α-cristobalite SiO₂(101) surface with 4.9 single silanol groups per nm², band of the Si-O stretch of OH bonded to Hf and Si (one mode per cell) at the reacting site after the step Hf-O-H* + ZnEt2 → Hf-O-ZnEt* + C2H6 (earlier: HfCl4 binds at O-H and loses Cl as HCl, then H2O replaces the grafted group's Cl with OH, releasing HCl (three times)), computational cell 1.6 nm² in area by DFT (PBEsol) (remark: another conformer than in r2SCAN+rVV10; the product may have lower forms) => d_avg of the bonds involved in the stretching mode 1.680 angstrom